Calculated properties

Calculations on YAuO2 (P63/mmc) (+1.5% biaxial strain in the (0001) plane) with GGA-PBE yield an energy difference ΔE with respect to the unstrained lattice of 3.541 meV per atom and a mean in-plane stress σ∥ (positive = tensile) of 2.395 GPa.
With PET-MAD-S 1.6 (machine-learned potential), we obtain for monoclinic ordered Zr0.5Ti0.5O2 (Cm) (+1.2% biaxial strain parallel to (010)) an energy difference ΔE with respect to the unstrained lattice of 3.326 meV per atom and a mean in-plane stress σ∥ (positive = tensile) of 3.304 GPa.
Calculations on orthorhombic AlPtCo2 (Pmmm) (+1.6% biaxial strain in (100), no Poisson relaxation) with EAM (force field) yield an energy difference ΔE with respect to the unstrained lattice of 7.689 meV per atom and a mean in-plane stress σ∥ (positive = tensile) of 5.685 GPa.
With LAK, we obtain for wurtzite cadmium selenide (P6_3mc) (-1.5% [0001] uniaxial strain) an energy difference ΔE with respect to the unstrained lattice of 1.038 meV per atom and a uniaxial stress (tension positive) of -0.820 GPa.
With GGA-PBE, we obtain for orthorhombic WCoP (Pnma) (+1% biaxial strain parallel to (001)) an energy difference ΔE with respect to the unstrained lattice of 3.362 meV per atom and a mean in-plane stress σ∥ (positive = tensile) of 4.347 GPa.
Calculations on tetragonal NbTaNa2O6 (P4/mmm) (-3% biaxial strain parallel to (001)) with PET-OMat-S (machine-learned potential) yield an energy difference ΔE with respect to the unstrained lattice of 36.34 meV per atom and a mean in-plane stress σ∥ (positive = tensile) of -16.35 GPa.
Calculations on rhombohedral Sn2CdMgO6 (R3) (+3% biaxial strain parallel to (0001)) with MACE-MPA-0 (machine-learned potential) yield an energy difference ΔE with respect to the unstrained lattice of 21.35 meV per atom and a mean in-plane stress σ∥ (positive = tensile) of 8.871 GPa.
With GGA-PBE, we obtain for orthorhombic InGaAsSb (Pmm2) (-1% [010] uniaxial strain) an energy difference ΔE with respect to the unstrained lattice of 0.717 meV per atom and a uniaxial stress (tension positive) of -0.746 GPa.
With PW91, we obtain for rutile SnO2 (P42/mnm) (+0.75% uniaxial strain along [100]) an energy difference ΔE with respect to the unstrained lattice of 0.220 meV per atom and a uniaxial stress (tension positive) of 0.834 GPa.
Calculations on fluorite calcium fluoride (-1% biaxial strain parallel to (001)) with r²SCAN (remark: doubtful: it includes the strain energy of another functional's geometry) yield an energy difference ΔE with respect to the unstrained lattice of 2.063 meV per atom.
With PBE+D4, we obtain for MgCdS2 (P3m1) (+1.5% uniaxial strain along [11-20]) an energy difference ΔE with respect to the unstrained lattice of 0.724 meV per atom and a uniaxial stress (tension positive) of 0.695 GPa.
Calculations on rhombohedral In5PAs2Sb2 (R3m) (-3% biaxial strain parallel to (0001)) with GGA-PBE yield an energy difference ΔE with respect to the unstrained lattice of 17.55 meV per atom and a mean in-plane stress σ∥ (positive = tensile) of -3.080 GPa.
With MACE-MPA-0+D3(BJ) (machine-learned potential), we obtain for skutterudite iridium triantimonide (-1.6% [111] uniaxial strain) an energy difference ΔE with respect to the unstrained lattice of 3.008 meV per atom and a uniaxial stress (tension positive) of -2.373 GPa.
With SevenNet-l3i5 (machine-learned potential), we obtain for Ta2NbN3 (P-62m) (+3% uniaxial strain along [0001], other dimensions held) an energy difference ΔE with respect to the unstrained lattice of 17.86 meV per atom and a uniaxial stress (tension positive) of 16.28 GPa.
With GGA-PBEsol, we obtain for Mg2ZnO3 (P-3m1) (-2.4% biaxial strain in the (0001) plane) an energy difference ΔE with respect to the unstrained lattice of 13.66 meV per atom and a mean in-plane stress σ∥ (positive = tensile) of -9.774 GPa.
Calculations on trigonal Ga2In2Se3Te (P3m1) (-3% biaxial strain parallel to (0001)) with PBE+D3(BJ) yield an energy difference ΔE with respect to the unstrained lattice of 14.53 meV per atom and a mean in-plane stress σ∥ (positive = tensile) of -2.821 GPa.